First-principles data

## Mg5PbPd5Rh (I-4m2, No. 119), (1 1 6)-oriented surface
r2SCAN results
specific surface energy: 1.12 J m⁻²

## BaCu6La9N12Sr2 (C2/m, No. 12)
r2SCAN results
mean atomic volume: 17.8 Å^3/atom